{"compound": "α-Al2O3", "space_group": "R-3c", "system": "Hf on Al's site next to Mg on Al's site, charge -1, spin 1/2, about C3 symmetry, nucleus: Al with 6 O at 1.86 to 1.99 Å, 3.73 Å from the atom with the most spin", "method": "DD-PBE0 on HSE06 geometries", "quadrupole coupling eQVzz/h of ²⁷Al [MHz]": 2.76, "net spin on the atom (in its Voronoi cell) [electrons]": 0.012}
{"compound": "wurtzite AlN", "space_group": "P63mc", "system": "Ti on Al's site next to Zn on Al's site, charge -1, spin 1/2, about Cs symmetry, nucleus: Al with 4 N at 1.87 to 1.91 Å, 3.19 Å from the atom with the most spin, mean of 2 alike", "method": "HSE06", "quadrupole coupling eQVzz/h of ²⁷Al [MHz]": -2.85, "field-gradient asymmetry η": 0.89, "net spin on the atom (in its Voronoi cell) [electrons]": 0.006, "net s spin on the atom (in its PAW sphere) [electrons]": 0.001, "net p spin on the atom (in its PAW sphere) [electrons]": 0.002, "net d spin on the atom (in its PAW sphere) [electrons]": 0.001}